[r²SCAN] TiNb2Ru3 [P-3m1], (10-10) surface, 3.8 Å film: work function φ = 3.93 eV
[HSE] Ba3Au4, (010)-oriented slab, t ≈ 12 Å, outermost Au atoms replaced with Ag (remark: doubtful: this k-mesh is coarse for a metal): work function φ = 2.55 eV
[HSE12s] YSc2ZrSb2 [No. 107], (100) surface, 8.3 Å thick layer: work function φ = 3.44 eV
[DFT-LDA] La3Pt2NiIn3 [No. 189], (10-10) surface, 19.7 Å thick layer: work function φ = 3.12 eV